First-principles data

hydroxylated α-cristobalite SiO2(101) (single silanols, 4.9 OH/nm²), loss peak (mostly the Si-O stretch of O bonded to Si and Zn) in the infrared difference spectrum (after less before, reacting groups only, field normal to the surface, 20 cm-1 line width) of the step Zn-O-H* + Hf(NMe2)4 → Zn-O-Hf(NMe2)3* + HNMe2 (earlier: ZnMe2 binds at O-H and loses Me as CH4, then H2O replaces the grafted group's Me with OH, releasing CH4), 1.6 nm² cell
functional: r2SCAN+rVV10
remark: not checked against measurements; the product may have lower forms
loss of infrared intensity per cell, expressed as that of a single line of equal height: 73 km/mol

amorphous InGaZnO4 surface with 6.9 OH groups per nm², loss peak (mostly the O-H stretch of hydrogen-bonded OH bonded to Hf and In) in the infrared difference spectrum (after less before, reacting groups only, field normal to the surface, 20 cm-1 line width) of the step O-HfCl3* + H2O → O-HfCl2(OH)* + HCl (earlier: HfCl4 binds at O-H and loses Cl as HCl), 1.2 nm² cell
functional: r2SCAN+rVV10
remark: not checked against measurements; one small patch, and a learned potential made the glass; other bonds also changed, which the equation doesn't show; the product may have lower forms
loss of infrared intensity per cell, expressed as that of a single line of equal height: 410 km/mol